DFT results

zinc-doped tetragonal Hf0.5Zr0.5O2 (space group P42/nmc) with Zn on 3.12% of its cation sites and compensating vacancies on 1.56% of its O sites, fully relaxed, single Zr16Hf15ZnO63 SQS
functional: HSE06 on r²SCAN+rVV10 geometries
remark: not checked against measurements
theoretical Eg (counting any defect levels): 5.69 eV

F dopant at the O site of amorphous In-Ga-O with cation ratio In:Ga = 1:1, 3-fold O site, pre-defect distances 1.88/1.93 Å to Ga and 2.17 Å to In
functional: DD-PBE0
remark: a learned potential made the glass; not checked against measurements; one site in one model; includes a lasting rearrangement of the glass
reaction energy Er for occupying the vacant O site from ½F2 (charge state going from 0 to +1, electron chemical potential at the CBM, negative if downhill): -4.66 eV
reaction energy Er for occupying the vacant O site from ½F2 (charge state going from +2 to +1, electron chemical potential at the CBM, negative if downhill): -4.72 eV

N_O defect in a-In-Ga-Zn-O with a cation ratio of In:Ga:Zn = 1:3:2, where the host O had one 1.89 Å bond to Ga and three bonds to Zn of 1.99, 1.99 and 2.00 Å
functional: HSE06
remark: a learned potential made the glass; not checked against measurements, and a related check on crystals missed; one site in one model
reaction energy Er for occupying the vacant O site from ½N2 (charge state going from 0 to -1, electron chemical potential at the CBM, negative if downhill): -0.03 eV
reaction energy Er for occupying the vacant O site from ½N2 (charge state going from +2 to -1, electron chemical potential at the CBM, negative if downhill): 0.41 eV

wurtzite-structure ZnO with an overall cation-site Mg fraction of 50% and the dopants filling adjacent cation layers along c in turn, fully relaxed Zn24Mg24O48 supercell
functional: r²SCAN+rVV10
average Bader charge of Mg: 1.73 e
average Bader charge of Zn: 1.28 e
average Bader charge of O: -1.51 e

gaseous InMeF, name: fluoro(methyl)indium
functional: ωB97M-V//ωB97X-D3(BJ)
In(5s) character of the attached electron's orbital at the anion's equilibrium geometry: 34 %
In(5p) character of the attached electron's orbital at the anion's equilibrium geometry: 25 %
C(2p) character of the attached electron's orbital at the anion's equilibrium geometry: 25 %
C(2s) character of the attached electron's orbital at the anion's equilibrium geometry: 4 %
F(2p) character of the attached electron's orbital at the anion's equilibrium geometry: 4 %
portion of the geometry-optimised anion's extra-electron orbital falling outside the shells occupied in the free atoms: 6 %

amorphous In-Ga oxide (In:Ga = 1:2), O atom (neighbours Ga at 1.83 Å (which has 4 O), Ga at 1.86 Å (4 O), Ga at 1.94 Å (3 O); 3.0 Å from the defect) at an O vacancy (charge 0; the missing O was bonded to 1 In and 2 Ga; nearest metals Ga at 1.6 Å, Ga at 1.7 Å, In at 2.2 Å, In at 3.3 Å and Ga at 3.5 Å)
functional: HSE06 on r²SCAN geometries
remark: such values missed their lab check; a learned potential made the glass
C_Q (e²qQ/h) of ¹⁷O: 6.18 MHz
quadrupolar asymmetry parameter ηQ: 0.42

Al(N(CH3)2)3F* → Al(N(CH3)2)2F* + N(CH3)2* on the Al-terminated Al3Ti(110) surface
functional: RPBE//rev-vdW-DF2
activation barrier relative to the adsorbed reactant: 0.39 eV

aqueous species MoO3(C6H5O)(OH)²⁻, trigonal bipyramidal, singlet, ligand bound by 1 phenolic O; ligand, in any protonation state: phenolate
functional: ωB97M-V/SMD//B3LYP-D4 with 12 explicit outer waters
total IAO charge of the explicit outer hydration shell: -0.51 e

gas-phase dissociative ionization e⁻ + GaMeI2 → GaI2 + CH3⁺ + 2 e⁻
functional: PBE0-D3(BJ)//ωB97X-D3(BJ)
remark: not checked against measurements
minimum energy thermochemically required for the reaction at 0 K: 12.86 eV

fragmentation of surface-bound COH into surface-bound OH and a carbon adatom on the silicon-terminated (021) face of C49 TiSi2 (axes chosen so that a < c < b)
functional: r²SCAN+rVV10//rev-vdW-DF2
remark: not checked against measurements
reaction energy with each species adsorbed separately: -2.14 eV

BuOH adsorbed on bare Ru(0001), molecularly adsorbed at 0.99 per nm²
functional: rev-vdW-DF2
remark: the same calculation in r2SCAN+rVV10 missed its lab check
adsorption energy E_ads (negative = exothermic): -1.06 eV

oxygen vacancy in low-density amorphous InGaZnO4 (5.53 g/cm³), number of atoms: 168, sample index: 7, Fermi level: CBM, reference: ½O2
functional: HISS
remark: a learned potential made the glass; not checked against measurements; corrected for the glass's own relaxation
formation energy E^f[X^q] of the lowest-energy site, q = 0: 2.92 eV

*CH3C(CH3)CH3 → *CH3C(CH2)CH3 + *H on RuAl(100) (Al-terminated)
functional: harmonic transition-state theory on rev-vdW-DF2
remark: this method missed its lab check on barriers
log₁₀ of the forward rate constant kf (s⁻¹) at 200 °C: -0.6
log₁₀ of the forward rate constant kf (s⁻¹) at 300 °C: 1.9
log₁₀ of the forward rate constant kf (s⁻¹) at 400 °C: 3.6
log10 of the reverse reaction rate per site in s⁻¹ at unit coverages and 300 °C: 4.5

adlayer of CH3O on the Si termination of CoSi2(111), cell cross-section 1.12 nm^2
functional: optB88-vdW//rev-vdW-DF2
remark: not checked against measurements; the surface itself rearranges; the thin slab's top layer has slid
adlayer energy of formation normalized per adsorbate, 6.3 adsorbates per nm², reference gases CH4, H2O and H2: -0.01 eV
adlayer energy of formation normalized per adsorbate, 8.1 adsorbates per nm², reference gases CH4, H2O and H2: -0.03 eV
adlayer energy of formation normalized per adsorbate, 9.0 adsorbates per nm², reference gases CH4, H2O and H2: 0.13 eV
adlayer energy of formation normalized per adsorbate, 9.9 adsorbates per nm², reference gases CH4, H2O and H2: 0.22 eV

free-standing (001) slab of tetragonal (P42/nmc) ZrO2 with 6 cation layers, 2 adsorbed HCl per face per 26 Å² surface unit cell, indices based on a 3.6 × 3.6 × 5.2 Å unit cell
functional: r²SCAN+rVV10
remark: the same calculation in HSE06 missed its lab check; sensitive to the arrangement of H; the k-mesh can miss a band edge
bulk-referenced ionization potential (average of the two surfaces): 9.22 eV

the reaction Rh(C2H4)2(Cp)* + O* → Rh(cyclo[CCHCHCHCH])(C2H4)2* + OH* on Rh(111) precovered with 5.1 O per nm², 1.57 nm² cell
functional: rev-vdW-DF2
remark: this method missed its lab check on clean surfaces' barriers
Ea relative to separately adsorbed reactants: 1.03 eV

hydroxylated MgO(111), with 13.1 bridging OH per nm², after replacing 9.8 OH per nm² by Cl, 0.92 nm² cell
functional: HSE06//r²SCAN+rVV10
remark: a rebuilt layer, which a real surface needn't reach; this coverage is unstable against its neighbours, or a lower structure was missed
E_vac(modified) − E_vac(unmodified), each relative to the potential deep in the slab: 4.33 eV

bare monoclinic HfO2(-111) substrate, ordered monolayer of the thiol C12H10S (R-SH → RS* + H*, R = biphenyl-4-yl, H* on a surface anion)
functional: r²SCAN+rVV10 on rev-vdW-DF2 geometries
remark: not checked against measurements; a small difference, which magnifies errors; at one density or more, protons moved, so the layer isn't quite the equation's product
ΔE per added molecule (2.29 → 4.58 molecules/nm², ΔE < 0 favorable): -0.9 eV

3C-silicon carbide (F-43m, no. 216), Ni at an interstitial site (Ni_i), electrically neutral
functional: PBEsol
Ni self-force constant (same in all directions): 13.7 eV/Å²

a-SiO2 (4.1 OH/nm²), isopropoxodimethylaluminium adsorbed on a full inhibitor layer of bis(dimethylamino)dimethylsilane (bound by SiMe2(NMe2)2 + H* → SiC4H12N* + C2H7N; 2.1 per nm²), less one molecule per cell,, simulation cell cross-section 1.45 nm²
functional: transition-state theory on ωB97M-V//r²SCAN+rVV10
remark: not checked against measurements; one patch of a glass that a learned potential made; the reference layer relaxed to a lower form; the slab has a lower form; with estimated vibrations
activation energy for molecular desorption from the Arrhenius equation at 250 °C: 1.52 eV
log10 of the rate coefficient for molecular desorption in s⁻¹ at 150 °C: 1.0
log10 of the rate coefficient for molecular desorption in s⁻¹ at 250 °C: 4.5
log10 of the rate coefficient for molecular desorption in s⁻¹ at 350 °C: 6.8

gaseous TeH(SMe), name: hydrido(methanethiolato)tellurium
functional: binary-encounter-Bethe (BEB) theory on Hartree-Fock orbitals with an ωB97M-V threshold
remark: not checked against measurements
70 eV total electron ionisation (EI) cross-section: 12.1 Å²
100 eV total electron ionisation (EI) cross-section: 11.2 Å²
200 eV total electron ionisation (EI) cross-section: 8.33 Å²
500 eV total electron ionisation (EI) cross-section: 4.63 Å²
1000 eV total electron ionisation (EI) cross-section: 2.74 Å²

H2 adsorption complex on clean Ti(0001), coverage 0.84 per nm², reacted: split into 2 × H (on Ti), 1 H-H bond opened
functional: rev-vdW-DF2
remark: the same calculation in r2SCAN+rVV10 missed its lab check; the program warned about an electronic state; other products may be lower
reactive adsorption energy relative to the gas-phase molecule (negative = exothermic): -2.03 eV

α-germanium monotelluride, Ir on the Ge site (Ir_Ge)
functional: r²SCAN+rVV10 with HSE06 band edges
remark: a further charge may be stable; this method missed its lab check
most positive stable charge state: 1 e
lower limit of the stable charge states: -3 e

the Zr vacancy on Al/Zr-terminated P6/mmm Zr4Al3(10-11), top atoms shifted to the lowest form found in the cut's own cell
functional: PBEsol
remark: the same calculation in r2SCAN missed its lab check on pure metals' adatoms; a lower path may exist
diffusion barrier Em perpendicular to [010]: 2.06 eV
activation energy Q for diffusion transverse to [010], formation plus migration, at exact stoichiometry and 300 °C: 2.89 eV

layered hexagonal (held flat) AlN with Sb on 16.7% of the cation sites, stress-free, one quasi-random Al40Sb8N48 cell
functional: PBEsol
remark: the same calculation in HSE06 missed its lab check
theoretical Eg (counting any defect levels): 0.75 eV

gas-phase dissociative ionization e⁻ + ZnEtCl → ZnCl⁺ + C2H5 + 2 e⁻
functional: CCSD(T)//ωB97X-D3(BJ)
remark: not checked against measurements
minimum energy thermochemically required for the reaction at 0 K: 11.96 eV

amorphous 1:1:2 indium-gallium-zinc oxide, In atom (bonded to 5 O; 2.12 Å from the defect) at an O vacancy (charge +2; the missing O was bonded to 1 In and 3 Zn; nearest metals In at 2.1 Å, Zn at 2.3 Å, Zn at 2.5 Å, Zn at 2.8 Å and Ga at 3.4 Å)
functional: r2SCAN
remark: not checked against measurements; a learned potential made the glass; without the cell's charged background, about 0.2 eV higher per unit of positive charge; with the core hole its sign may differ
In 1s BE shift (initial state only) vs. mean In BE of the defect-free film: 0.39 eV
In 1s BE shift (initial state only, same atom, defective minus pristine): 0.39 eV

gaseous OsCl3⁻, quintet, anion of: osmium trichloride
functional: ωB97M-V//ωB97X-D3(BJ)
ΔE_elec(triplet − quintet): 0.43 eV

gas-phase reaction Ga(EtCp) → Ga + EtCp
functional: PBE0-D3(BJ)
minimum Ga-C distance to the leaving ligand in the reactant: 2.406 Å
longest gallium-carbon distance to the departing ligand in the reactant: 2.426 Å
sum of Wiberg-Mayer bond orders to the leaving ligand: 1.29
q_Bader(leaving ligand) in the reactant: -0.49 e
vertical bond dissociation energy, electronic energy only: 369 kJ/mol

gas-phase ligand metathesis Ir(acac)(CO)2 + SiCl4 → IrCl(CO)2 + SiCl3OC(CH3)(CHC(CH3)(O)), acac: acetylacetonate
functional: PW6B95-D3(BJ)//ωB97X-D3(BJ)
remark: not checked against measurements
TS enthalpy at 298 K relative to separated reactants (singlet pathway, step 1 of 2): 88.2 kJ/mol

ZrB2/o-Hf0.5Zr0.5O2/ZrB2 stack in short circuit ((001)-oriented Pca2_1 film, Zr-terminated (0001) electrodes), monodomain ordered-alloy ferroelectric 8 cation layers thick, AlB2-type ZrB2 constrained to its in-plane lattice, abrupt interfaces, polarization with respect to Fm-3m fluorite
functional: r²SCAN+rVV10
remark: not checked against measurements; the film became distorted at an interface
out-of-plane polarization at the film center normalized to the bulk value: 89 %

the reaction SiHBr* → SiH* + Br* on W(110)
functional: harmonic transition-state theory on rev-vdW-DF2
remark: this method missed its lab check on barriers
log₁₀ of the forward rate constant kf (s⁻¹) at 200 °C: 9.7
log₁₀ of the forward rate constant kf (s⁻¹) at 300 °C: 10.2
log₁₀ of the forward rate constant kf (s⁻¹) at 400 °C: 10.5
log10 of the reverse reaction rate per site in s⁻¹ at unit coverages and 300 °C: 1.7